Simulation summary

crystal	symmetry	case	functional	remark	result
4H-SiC	-	pair made of substitutional Al on the Si site and an O interstitial defect, 4H polytype, charge 0, Cs symmetry, local vibrational mode: the 2nd highest of 2, mostly of atoms other than the defect's O	r2SCAN	may lie within the host's longitudinal optical band	kinetic energy distribution (KED) fraction for one carbon atom 1.38 Å from the defect's oxygen 0.76; fraction of the mode's kinetic energy on a nearby Si atom (larger contribution of 2 such atoms) 0.10; normalised kinetic energy distribution (KED) weight of the Si atom contributing less to the mode out of 2 nearby 0.10
dangling bond on nitrogen bridging two silicon atoms, with fluorine introduced, near the interface of a Si3N4 film on (001)-oriented Si	-	4.4 Å into the amorphous Si3N4 from interface 1	HISS	one site in one model; shallow levels aren't counted; a lower structure may be missing	charge state stable for all Fermi levels in the Si band gap 0.00 e
NH2 adsorbed on Ru(0001) precovered with 3.1 Me-amd per nm²	-	1.59 nm² cell, Me-amd: N,N'-dimethylacetamidinate	rev-vdW-DF2	this method missed its lab check on clean surfaces; the clean surface's cell may differ in width	shift in adsorption energy vs. the clean surface (positive if weaker) 0.33 eV
amorphous In-Ga oxide (In:Ga = 3:1)	-	O atom (bonded to 3 In and 1 Ga; 2.51 Å from the defect) at interstitial H (charge -1; as H on metal; nearest metals Ga at 1.7 Å, In at 2.0 Å, Ga at 2.6 Å, In at 3.6 Å and Ga at 3.7 Å)	LAK on r2SCAN geometries	such values missed their lab check; a learned potential made the glass; usually not the lowest form at this charge	¹⁷O quadrupole coupling constant (C_Q) 2.22 MHz
amorphous In-Ga-Zn-O (In:Ga:Zn = 4:1:1)	-	In atom (with a share of the trapped electrons; neighbours O at 2.13, 2.18, 2.19, 2.28 and 2.36 Å; nearest metal In at 2.92 Å; 2.16 Å from the defect) at an O vacancy (charge 0; the missing O was bonded to 4 In; nearest metals In at 1.9 Å, In at 2.2 Å, In at 2.3 Å, In at 2.7 Å and In at 3.9 Å)	HSE06 on r2SCAN geometries	such values missed their lab check, which had only other elements; a learned potential made the glass	¹¹⁵In C_Q 216 MHz; quadrupole asymmetry parameter η 0.48
zinc-blende GaP	-	substitutional Se on the P site	r2SCAN with HSE06 band edges	this method missed its lab check	highest stable charge state 1 e; lowest thermodynamically stable charge state 0.00 e
zinc-blende GaAs	F-43m	Cu on Ga's site next to N on As's site, in its lowest form at each charge	HSE06	the spin is unsure; a charge isn't stable at this strain	E_v-referenced 0/-1 charge-state transition energy at +2% biaxial strain in the (001) plane, most favourable orientation -0.054 eV
alpha-TeO2	P41212	substitutional Bi on the Te site, with the pure elements as reservoirs	r2SCAN with HSE06 band edges	not checked against measurements	formation energy with the Fermi level at midgap -0.75 eV; most stable charge state with the Fermi level at midgap -1 e
ZB InP	-	substitutional Cr on the In site, in the growth that favours it most, with chemical potentials relative to the elements of -0.47 eV for Cr and 0 eV for In	r2SCAN+rVV10 with HSE06 band edges	not checked against measurements	E_f(q = +1, E_F = E_VBM) 1.20 eV; E_f(q = 0, E_F = E_VBM) 1.70 eV; E_f(q = -1, E_F = E_VBM) 2.73 eV; E_f(q = -2, E_F = E_VBM) 4.57 eV; formation energy with the Fermi level at midgap 1.70 eV
a-In-Zn-O (cation ratio In:Zn = 2:1)	-	O atom (of those within 4 Å) whose 1s level changes most at interstitial H (charge -1)	LAK on r2SCAN geometries	such values missed their lab check; a learned potential made the glass; some sites may ionize in a larger cell; some sites aren't minima in HSE06; some sites include a lasting rearrangement of the glass; most sites probably have a lower form	average magnitude of C_Q = e²qQ/h for ¹⁷O across 33 sites 3.19 MHz; lower end of the range of ¹⁷O C_Q magnitudes across 33 sites 1.03 MHz; highest absolute value of C_Q(¹⁷O) across 33 sites 5.18 MHz; ¹⁷O C_Q magnitude std. dev. (1σ, 33 sites) 1.12 MHz; mean absolute nuclear quadrupole coupling constant C_Q of oxygen-17 across the 4 sites bonded to 2 indium and 1 zinc neighbours 4.38 MHz; mean absolute nuclear quadrupole coupling constant C_Q of oxygen-17 across the 4 sites bonded to 2 indium and 2 zinc neighbours 3.15 MHz
interstitial C near the SiO2 interfaces with the +c and −c polar faces of 4H-SiC (interface model 3)	-	3.6 Å into the 4H-SiC from interface 2, the C face, (000-1), of 4H-SiC against SiO2, bonded to 1 C + 3 Si at charge +2, bonded to 1 C + 3 Si at charge -2, Fermi level at the VBM of 4H-SiC, against graphite	r2SCAN	one site in one model; not checked against measurements	ΔE_f, charge state +2 4.15 eV; ΔE_f, charge state +1 4.62 eV; ΔE_f, charge state 0 5.83 eV
monoclinic ZrO2	-	pair made of substitutional N on the O site and substitutional Y on the Zr site, charge +3, spin 1/2, on the O site with 3 Zr at a mean 2.09 Å, about C1 symmetry, nucleus: Zr with 7 O at 2.02 to 2.35 Å, 3.15 Å from the atom with the most spin	HSE06	-	quadrupolar coupling constant of ⁹¹Zr -38.2 MHz; η 0.54; ∫(ρ↑ − ρ↓) dV over the atom's Voronoi cell 0.010 electrons; s-orbital spin population in the atom's PAW sphere 0.002 electrons; p contribution to the site's PAW-sphere spin magnetisation 0.001 electrons; atomic d spin population ρ_d (PAW sphere) 0.005 electrons